First-principles data

rhombohedral BaNi₃Mn₄O₁₂ (R3̄) was studied in PBE+U, where its cell volume per atom equals 11 Å3/atom.
Within DFT-PBE, tetragonal ordered HgS₀.₅Te₀.₅ (P4/mmm) is found to have an electronic density of states near the Fermi level (within about 0.2 eV) of 0.476 states/eV per atom and an avg. Fermi velocity vF of 6.261 10⁵ m/s.
Within DFT-PBE, rhombohedral Ni₃Ru (R3̄m) is found to have a ΔHf of 0.1 eV/atom.
Mg5Zn3SSe7 (R3m) (on the lattice of Cd5Zn3SSe7) was studied in DFT-PBEsol, where its computed bandgap equals 1.4 eV.
Within MACE-MPA-0 (machine-learned potential), CoCuIn3 (P3m1) is found to have a bulk elastic modulus of 87 GPa.
Within GW (G₀W₀@PBE), trigonal KAuSeO₆ (P312) is found to have a computed bandgap of 2.9 eV.
monoclinic MoSeS (C2/m) (-2% (100) biaxial strain) was studied in PBE+D3(BJ), where its longest Mo–X distance (X = first-shell neighbor) equals 2.520 Å and its out-of-plane strain normal to (100) equals 0.794 %.
BaAl2HfO6 (P4/mmm) (at 2.5 GPa) was studied in DFT-PBE (remark: doubtful), where its hole effective mass (harmonic mean over directions) equals 2.220 mₑ.